Calculated properties

HSE06 predicts that F on O's site next to interstitial H in monoclinic HfO2 [P21/c] (charge -1, spin 1/2, on the O site with 3 Hf at a mean 2.08 Å, about C1 symmetry, nucleus: Hf with 7 O at 2.07 to 2.30 Å, 3.25 Å from the atom with the most spin) (remark: hardly checked against measurements for such a metal; this charge is never the stable one; the orbital term is left out, and may be large; the isotropic part lacks core polarization) has a ¹⁷⁷Hf principal hyperfine coupling constant (smallest in magnitude) of -2.27 MHz, a ¹⁷⁷Hf HFC principal value Aii (second largest in magnitude) of -17.1 MHz and a principal component of A(¹⁷⁷Hf) with the largest absolute value of -21.8 MHz.